First-principles data

Task: estimate the DFT (r2SCAN) result for tetragonal SnHfTh (P4/nmm).
Answer: ρ 10.75 g/cm³, energy above the convex hull of competing phases 41 meV/atom, cohesive energy per atom 5.66 eV per atom and N(E<sub>F</sub>) 0.69 per eV per atom

Task: estimate the DFT (r2SCAN) result for Ce2BiN2 (I4/mmm, no. 139).
Answer: ρ 7.93 g/cm³, energy above the convex hull of competing phases -121 meV/atom, cohesive energy per atom 5.44 eV per atom and N(E<sub>F</sub>) 0.23 per eV per atom

Q: What does r²SCAN+rVV10 give for tetragonal Zn<sub>2</sub>GeSe<sub>4</sub> (I-42m)?
A: The ρ is 5.14 g/cm³, the energy above the convex hull of competing phases is 4 meV/atom and the cohesive energy per atom is 3.20 eV per atom.

Q: What does DFT (r2SCAN) give for Mg2PdSi (F-43m)?
A: The ρ is 4.80 g/cm³, the energy above the convex hull of competing phases is 229 meV/atom, the cohesive energy per atom is 3.30 eV per atom and the N(E<sub>F</sub>) is 0.21 per eV per atom.

Task: estimate the r²SCAN+rVV10 result for Zn3Te (P4/mmm).
Answer: ρ 6.52 g/cm³, cohesive energy per atom 1.66 eV per atom and N(E<sub>F</sub>) 0.307 per eV per atom

Task: estimate the DFT (PBEsol) result for orthorhombic ZnRh<sub>2</sub>H<sub>2</sub> (Imm2).
Answer: ρ 10.10 g/cm³ and N(E<sub>F</sub>) 0.34 per eV per atom

Task: estimate the DFT (PBEsol) result for tetragonal Al<sub>5</sub>RhSc (P4/mmm).
Answer: ρ 4.01 g/cm³ and N(E<sub>F</sub>) 0.31 per eV per atom

Q: What does r²SCAN+rVV10 give for PdIBr (Pc)?
A: The ρ is 6.02 g/cm³, the energy above the convex hull of competing phases is 31 meV/atom and the cohesive energy per atom is 2.77 eV per atom.

Q: What does optB86b-vdW give for tetragonal ErOI (P4/nmm)?
A: The ρ is 7.47 g/cm³.

Task: estimate the DFT (r2SCAN) result for half-Heusler SnCoTa.
Answer: ρ 11.48 g/cm³, energy above the convex hull of competing phases -110 meV/atom and cohesive energy per atom 5.56 eV per atom

Task: estimate the r²SCAN+D4 result for GaNbCl6 (R-3).
Answer: ρ 2.95 g/cm³

Task: estimate the DFT (r2SCAN) result for cubic MoZrCaH<sub>6</sub> (F-43m) (ISPIN = 1).
Answer: ρ 4.57 g/cm³ and cohesive energy per atom 3.45 eV per atom